Computed values

- BaAgZnF6 (space group C2): r2SCAN meta-GGA formation energy per atom -2.66 eV atom⁻¹
- Mn2VF6 (space group P42/mnm): r2SCAN+U bulk-to-shear modulus ratio 3.25, speed of sound (longitudinal) 5.94 km/s, shear wave velocity 2.77 km/s, mean acoustic wave velocity 3.12 km/s, θD 396 K, amorphous limit of the lattice thermal conductivity 1.2 W/m·K
- LuNiSn intermetallic (space group Pnma, orthorhombic): r2SCAN meta-GGA interband imaginary permittivity ε″ at 0.5 eV 35, interband imaginary permittivity ε″ at 0.75 eV 18, interband imaginary permittivity ε″ at 1 eV 19, interband imaginary permittivity ε″ at 1.25 eV 21, interband imaginary permittivity ε″ at 1.5 eV 19, interband imaginary permittivity ε″ at 2 eV 16
- C6O3N6 (space group P21, monoclinic): r2SCAN with spin–orbit coupling hole-band spin splitting 0.00 meV, conduction band spin-splitting energy 0.00 meV
- La7Ni5In6Ge3 (lanthanum nickel indium germanide) (space group P-6, hexagonal): r2SCAN meta-GGA electric field gradient (EFG) Vzz at germanium nuclei 10.7 ×10²¹ V/m², Ge-site field-gradient asymmetry parameter 0.04, magnitude of CQ(Ge) 50.5 MHz, highest Ge NQR frequency 8.42 MHz
- V7P6O24 (space group P-1, triclinic): r2SCAN+U pressure coefficient of the band gap dE_g/dP -4.2 meV/GPa, calculated volume deformation potential of the band gap aV 0.52 eV, calculated logarithmic volume derivative of the minimum direct bandgap 0.32 eV, normalized volume derivative of the magnetic moment, (V/M)(dM/dV) 0.07, bulk modulus 123 GPa
- Sr3V2O6 (space group P-1): HSE06 hybrid DFT calculated minimum direct energy gap 2.50 eV
- AlNbP2O12S (space group Cc, monoclinic): r2SCAN meta-GGA electric field gradient (EFG) Vzz at aluminum nuclei 2.46 ×10²¹ V/m², Al-site field-gradient asymmetry parameter 0.07, magnitude of CQ(Al) 8.72 MHz, highest Al NQR frequency 2.61 MHz, electric field gradient (EFG) Vzz at niobium nuclei -7.74 ×10²¹ V/m², Nb-site field-gradient asymmetry parameter 0.64